Tl6AsPO8 in P3 by DFT-LDA -> mean electron effective mass 0.45 electron masses
Hf3CSb in Cmcm, (100) surface, 3.5 Å film by GGA-PBEsol -> work function 3.48 eV
GaIn4N5 in I4/m by r2SCAN meta-GGA -> volume 12.1 Å³ per atom
CuTi10Sb5 in C2, Va_{Ti}^{0} center (15-fold site), 32-atom supercell, referenced to the pure elements by HSE06 hybrid DFT (remark: doubtful: it includes the strain energy of another functional's geometry) -> formation energy 2.02 eV